Computed values

| Formula | Space group | System | Functional | Remark | Result |
|---|---|---|---|---|---|
| Sc2C3N6 | #167 | - | HSE | - | calculated direct band gap 4.748 eV |
| MgLa2SiO6 | #148 | -2.4% (0001) biaxial strain | r²SCAN | doubtful | harmonic average of the effective mass of holes over crystal directions 1.739 mₑ |